Calculated properties

formula, system, method, remark, anharmonic wavenumber estimated from a Morse potential [cm⁻¹]
β-phase Si3N4 (0001) surface with areal densities of 6.0 NH2/nm² and 6.0 NH/nm², "band of the symmetric N-H stretch of weakly hydrogen-bonded NH2 bonded to Si (one mode per cell) at the reacting site before the step N-HfCl(NH2)2* + NH3 → N-Hf(NH2)3* + HCl (earlier: HfCl4 binds at N-H and loses Cl as HCl, then NH3 replaces the grafted group's Cl with NH2, releasing HCl (twice)), in-plane cell area of 1.5 nm²", r²SCAN+rVV10, such values missed their lab check in r2SCAN+rVV10; rough for a hydrogen-bonded group, 3337